Simulation summary

[DFT-r2SCAN] interstitial Cu at the Σ7 (21-30) twin boundary in WC-type TaN, most stable interstitial site that displaces no host atom, one solute atom per 0.90 nm² (remark: not checked against measurements; it's nearly two separate defects in one place): segregation energy referenced to an interstitial site in bulk TaN (negative values favor segregation) = -6.01 eV